First-principles data

At the PBEsol ΔSCF on r2SCAN+rVV10 geometries level, a surface Si atom (bonded to 4 Ni and Si; level with the surface's top heavy atom; one of 4 alike) of bare NiSi(010), in the setting Pnma, whose b is the shortest axis (remark: its lab check passed, but had no case like this; the thin slab distorts; the surface is metastable, as it has a lower form) shows an E_B(Si 2p3/2) (E_F = 0, calibrated to one experimental line) of 99.27 eV and a Si 2p3/2 CLS relative to the substrate component of -0.49 eV.

At the HSE06 ΔSCF on r2SCAN+rVV10 geometries level, a Si atom (in C3H9OSi; bonded to O and 3 C) of reacted SiMe3(OMe) (split into C3H9OSi (on Si) and CH3 (on Si)) on clean Si(100)-p(2×2) with buckled dimers (at a coverage of 0.85/nm²) (remark: its lab check passed, but had no case like this; other products may be lower) shows an E_B(Si 2p3/2) (adsorbate-free surface E_vac = 0, calibrated to one experimental line) of 105.96 eV and a Si 2p3/2 CLS relative to the substrate component of 1.67 eV.

At the PBEsol ΔSCF on r2SCAN+rVV10 geometries level, a surface Si atom (bonded to 3 O, and to F of the adsorbate; 1.5 Å below the adsorbate-free surface's top heavy atom) beside reacted F2 (split into 2 × F (on Si)) on dried amorphous SiO₂ substrate with exposed, strained silicon sites and 1.4 × 10¹⁴ free OH groups per cm² (at a coverage of 0.69/nm²) (remark: its lab check passed, but had no case like this; one small patch, and a learned potential made the glass; the surface is metastable, as it has a lower form; other products may be lower) shows an E_B(Si 2p3/2) (adsorbate-free surface E_vac = 0, calibrated to one experimental line) of 109.29 eV and a Si 2p3/2 CLS relative to the substrate component of 0.72 eV.

According to r2SCAN ΔSCF on r2SCAN+rVV10 geometries, a surface Si atom (bonded to 3 Co and Si, and to Cl and Ti of the adsorbate; level with the adsorbate-free surface's top heavy atom) beside reacted TiCl4 (split into Cl3Ti (on Co and Si) and Cl (on Co and Si)) on bare CoSi2(111), ending in a Si-Co-Si trilayer (coverage 0.91 per nm²) (remark: its lab check passed, but had no case like this; other products may be lower) has an E_B(Si 2p3/2) (E_F = 0, calibrated to one experimental line) of 99.61 eV, a Si 2p3/2 CLS relative to the substrate component of 0.22 eV, a Si 2p3/2 initial-state shift vs. the substrate line of 0.26 eV and a final-state relaxation term in BE(Si 2p3/2) − BE(substrate Si 2p3/2) of -0.04 eV.